RuO₂H⁻ formation by gas-phase elimination of atomic H from RuO₂H₂⁻; ωB97M-V//ωB97X-D3(BJ) (remark: not checked against measurements); dissociation energy at 0 K: 2.14 eV
cyclo[C(CHCH₂)CHCHCHCH]_ad + O_ad → cyclo[C(CHCH)CHCHCHCH]_ad + OH_ad on the (0001) surface of Co; RPBE//rev-vdW-DF2; activation barrier from the separately adsorbed reactants: 1.10 eV
amorphous In-Ga-Zn oxide (In:Ga:Zn = 3:1:1), O atom (bonded to 1 In, 1 Ga and 1 Zn; 2.44 Å from the defect) at interstitial H (charge -1; as H on metal; nearest metals Ga at 1.7 Å, In at 1.8 Å, Zn at 2.7 Å, In at 3.2 Å and In at 3.3 Å); LAK on r²SCAN geometries (remark: such values missed their lab check; a learned potential made the glass; usually not the lowest form at this charge); quadrupole coupling C_Q of ¹⁷O: 3.34 MHz
B(CH₃)₃ + Zn(C₂H₅)₂ → B(CH₂CH₃)(CH₃)₂ + Zn(C₂H₅)(CH₃) TS (ligand exchange, gas phase), reaction step 2 of 2 on the singlet potential energy surface; ωB97X-D3(BJ); B-C distance (bond that the reaction breaks): 2.16 Å; B-C Mayer bond order (bond that the reaction breaks): 0.36; Zn-C distance (bond that the reaction breaks): 2.51 Å; Zn-C Mayer bond order (bond that the reaction breaks): 0.09; B-C distance (bond that the reaction forms): 1.63 Å; B-C Mayer bond order (bond that the reaction forms): 1.03
amorphous In-Ga-Zn oxide (In:Ga:Zn = 2:1:1), O atom (neighbours Ga at 1.84 Å (which has 4 O), Zn at 2.00 Å (4 O), In at 2.27 Å (5 O), In at 2.29 Å (5 O); 2.46 Å from the defect) at an O vacancy (charge +1; the missing O was bonded to 3 In and 1 Ga; nearest metals In at 1.9 Å, In at 2.0 Å, Ga at 2.4 Å, In at 2.8 Å and Zn at 3.3 Å); r2SCAN (remark: not checked against measurements; a learned potential made the glass; it may ionize in a larger cell; this form is never the stable one in HSE06); isotropic ¹⁷O hyperfine coupling: -65.0 MHz; principal ¹⁷O hyperfine value (smallest in size): -57.6 MHz; principal ¹⁷O hyperfine value (middle in size): -57.8 MHz; principal ¹⁷O hyperfine value (largest in size): -79.5 MHz
OH-terminated amorphous HfO₂ (6.7 OH nm⁻²), reaction O-H* + HfCp(NMe2)3 → O-Hf(C5H5)(NMe2)2* + HNMe2 (HfCp(NMe2)3 = (cyclopentadienyl)tris(dimethylamido)hafnium) at a full inhibitor layer of methanethiol (bound by MeSH + OH* → CH3S* + H2O; 3.3 per nm²), 1.19 nm² surface unit cell; optB88-vdW//r²SCAN+rVV10 (remark: not checked against measurements; a spectator ligand has slipped on or left its metal; one patch of a glass that a learned potential made; the top may be a constrained point on the way into the layer); transition-state energy (relative to the separated reactants): 0.51 eV; activation barrier (from the adsorbed state): 1.77 eV; shift of the transition-state energy by the inhibitor (inhibited less uninhibited surface, each at its best site): 2.24 eV
amorphous Ta2O5 with 4.7 OH per nm², reaction MoF6 → MoF5* + F* (with one of the surface's O pulled off it and onto the Mo in the product's settled form), 1.27 nm² cell; HSE06-D3(BJ)//r²SCAN+rVV10 (remark: not checked against measurements; one patch of a glass that a learned potential made; the slab has a lower form); reaction energy (from the separated reactants to the adsorbed products, with the surface annealed): -2.11 eV
Al₀.₇₅Sc₀.₂₅N:Be,O (rock salt, Be cation fraction 4.17%, O anion fraction 4.17%), relaxed lattice parameters and positions (zero stress), one Al₃₄Sc₁₂Be₂N₄₆O₂ SQS, no configurational averaging; r²SCAN+rVV10; effective coordination number of Al: 5.8; mean bond length of Al: 2.050 Å; effective coordination number of Sc: 5.9; mean bond length of Sc: 2.148 Å; effective coordination number of Be: 3.0; mean bond length of Be: 1.731 Å
dissociation of adsorbed CH₃CH₂CH₃ into adsorbed CH₃CHCH₃ and H on Mo/Si-terminated tetragonal MoSi₂(110); optB88-vdW//rev-vdW-DF2 (remark: the same calculation in rev-vdW-DF2 missed its lab check); activation barrier from the adsorbed reactant: 1.06 eV; energy of the transition state relative to the gas-phase reactant: 0.52 eV
Co(C₂H₄)Cl* on Al/Co-terminated CoAl(110); rev-vdW-DF2; Co-C bond length within the adsorbate: 1.94 Å; longest C-H bond length within the adsorbate: 1.20 Å; Co-H bond length within the adsorbate: 1.66 Å; C-C bond length within the adsorbate: 1.47 Å; Co-Cl bond length within the adsorbate: 2.16 Å
gas-phase dissociation Nb(O)Me3⁺ → Nb(O)Me2⁺ + CH3; ωB97M-V//ωB97X-D3(BJ) (remark: not checked against measurements); dissociation energy at 0 K: 1.14 eV
the Σ37 (610)[001] symmetric tilt grain boundary in fcc Au; r2SCAN (remark: not checked against measurements; a lower structure may exist); work of separation: 1.71 J/m²
gas-phase reaction Si(NMe2)3(NiPr2) → Si(NMe2)3 + NiPr2; CCSD(T)//PBE0-D3(BJ) (remark: not checked against measurements); bond dissociation enthalpy at 298 K: 395.6 kJ/mol
zinc-blende AlP (F-43m), Ge on P's site; HSE06 (remark: not checked against measurements); transition level above valence band (+1/0): 0.33 eV; transition level below conduction band (+1/0): 1.95 eV; transition level above valence band (0/-1): 0.87 eV; transition level below conduction band (0/-1): 1.42 eV
gaseous ScBr2I; ωB97X-D3(BJ); dipole moment: 0.20 D
loss of one O atom from adsorbed HCHO to the Mo(321) surface, leaving CH₂* and O*; rev-vdW-DF2 (remark: not checked against measurements); reaction energy (each species adsorbed separately): -1.31 eV
gaseous MnI(CO)2, name: dicarbonyliodomanganese; ωB97X-D3(BJ); zero-point energy: 0.408 eV; lowest harmonic wavenumber: 41 cm-1; highest harmonic wavenumber: 2201 cm-1
β-Ga2O3 (C2/m), Ca on Ga's site, in its lowest form at each charge; HSEsol (remark: the supercell may bias an open shell's anisotropy; not checked against measurements); slope of the formation energy with tensile biaxial strain in the (001) plane (charge 0): -198 meV/%; slope of the formation energy with tensile strain under uniaxial stress along [100] (charge 0): -35 meV/%
T-phase (P42/nmc) Hf₀.₅Zr₀.₅O₂ (001) film with 7 layers of metal ions and vacuum on both sides, indices based on a 3.6 × 3.6 × 5.2 Å unit cell, layered Hf/Zr ordering, bare surfaces; r²SCAN+rVV10 (remark: not checked against measurements); mean bond length in cation layer 1 (counted from the surface, mean of both faces): 2.049 Å; mean bond length in cation layer 2 (counted from the surface, mean of both faces): 2.112 Å; mean bond length in cation layer 3 (counted from the surface, mean of both faces): 2.134 Å; mean bond length in cation layer 4 (counted from the surface, mean of both faces): 2.139 Å
Ru(0001) surface, no adsorbates or surface termination groups, reaction SiMe3* → SiMe2* + Me* (further dissociation; following SiMe3(NMe2) → SiMe3* + NMe2*; the grafted Si is bonded to three Ru of the surface), surface cell area 1.01 nm²; rev-vdW-DF2//r²SCAN+rVV10 (remark: not checked against measurements); activation barrier: 0.17 eV; reverse barrier: 0.37 eV
AlN (wurtzite), Nd content 16.7% of cation sites, fully relaxed, single Al₄₀Nd₈N₄₈ SQS, single domain; PBEsol (remark: not checked against measurements); piezoelectric constant e33: 1.47 C/m²; piezoelectric constant e31: -0.67 C/m²; piezoelectric constant e15: -0.50 C/m²; piezoelectric constant e31,f of a clamped film: -1.23 C/m²
3C-SiC (F-43m), substitutional P impurity at the Si site, [defect] = 1×10²⁰ cm⁻³, q = +1, ignoring scattering from mobile carriers; r²SCAN + T-matrix and Boltzmann transport (remark: this method missed its lab check on dopants that give free carriers; the defect's scattering is probably a little low); reduction of the lattice thermal conductivity at 300 K: 4.5 %; added thermal resistivity at 300 K: 0.093 m K/kW
aqueous [CrF(OH)(H2O)4]⁺, octahedral, quartet; ωB97M-V/SMD//B3LYP-D4 with no outer waters; Wiberg bond order from Cr to F: 0.53; Wiberg bond order from Cr to hydroxide: 0.67; lowest Wiberg bond order from Cr to water: 0.24; highest Wiberg bond order from Cr to water: 0.31
gaseous As(CF3)2⁺, singlet, rearranged, cation of: bis(trifluoromethyl)arsenic; ωB97X-D3(BJ); Hirshfeld charge on the As atom: 0.55 e